Calculated properties

Task: estimate the DFT-LDA result for W3Se4Te2 (P-3m1).
Answer: volume 21.3 Å³ per atom

Q: What does EAM (force field) give for TiTa4Mo (C2/m) (+1.5% uniaxial strain along [100])?
A: The volume is 17.6 Å³ per atom.

Q: What does r²SCAN give for MgCdTe2 (P-4m2) (-1.2% biaxial strain in the (001) plane)?
A: The volume is 34.2 Å³ per atom.

Task: estimate the WC result for AgCaSi3 (I4mm).
Answer: volume 18.7 Å³ per atom

Q: What does HSE give for BiSc2SbSe2 (P4mm)?
A: The volume is 24.6 Å³ per atom.

Task: estimate the PBEsol+D3(BJ) result for Zn2HgCdS4 (P-42m).
Answer: volume 21.4 Å³ per atom

Q: What does GGA-PBEsol give for Y3TiN4 (Pm)?
A: The volume is 15.4 Å³ per atom.

Q: What does HSE give for OsNbLiGe (F-43m)?
A: The volume is 14.1 Å³ per atom.